Simulation summary

At the r2SCAN level, Zr3ON(10-10) surface (space group R-3, rhombohedral) (top layer Zr3ON, then Zr3ON) shows a directionally averaged tensile surface stress of 0.4 N/m.
According to HSE06, PuP2O6F2 (space group C2/m, monoclinic) has a calculated energy band gap of an isolated layer of 3.03 eV.
According to r2SCAN, the (102) surface of NbVO5 (space group P4/nmm) (ending in O (out of VO3) over O, half a plane of O, Nb, VO3, O, VO2 (out of VO3) and Nb) has a directionally averaged tensile surface stress of 1.0 N/m.
According to r2SCAN+rVV10, ZnMn2Te4(110) surface (space group Fd-3m, cubic) (top layer half a layer of Te, then ZnMnTe2) has a vacuum work function of 5.12 eV.
At the HSE06 level, the (H(i) + Na(Sn)) complex in α-stannous oxide (remark: shallow levels aren't counted) shows a lowest-energy charge state throughout the bandgap of 0 e.
At the r2SCAN+rVV10 level, USeCl (space group P-1, triclinic) shows a μ_0M of 0.41 T.
At the r2SCAN level, Nb3VSe6(10-10) surface (space group P6322, hexagonal) (top layer half a layer of Nb2Se4, then Nb2VSe4) shows a perpendicular relaxation of the outermost selenium atoms away from the slab's central plane of 0.12 Å and a perpendicular relaxation of the outermost niobium atoms away from the slab's central plane of -0.37 Å.
According to HSE06, a vacancy of Ga next to interstitial F in wurtzite GaN (space group P63mc) (remark: v_Ga–F_i(-4) may not be converged; v_Ga–F_i can rearrange into a lower defect; shallow levels aren't counted) has a lower limit of the stable charge-state range of -4 e.
At the r2SCAN+U+rVV10 level, Cs2NaCoCl6 (space group Immm, orthorhombic) shows a ΔE_hull of 31 meV per atom and a density ρ of 3.48 g/cc.
According to HSE06, Ge on Zr's site next to Ti on Zr's site in monoclinic ZrO2 (space group P21/c) has a pair binding energy for Fermi energy at mid-gap (positive if bound) of 0.22 eV, a pair binding energy for Fermi energy at the conduction band edge (positive if bound) of -0.24 eV and a pair binding energy for neutral pair from neutral constituents (positive if bound) of 0.22 eV.
At the r2SCAN level, LaRhAs(101) surface (space group I41md, tetragonal) (top layer La, then Rh) shows a vacuum work function of 2.59 eV.
At the r2SCAN+rVV10 level, C4H14MnN8O6(111) surface (space group P-1, triclinic) (top layer H (out of CH3N), then O, half a layer of H, half a layer of H, half a layer of H, O, N, CH2N (out of CH3N) and CH) shows a sphere-integrated magnetisation of the outermost manganese atoms of 4.17 μ_B.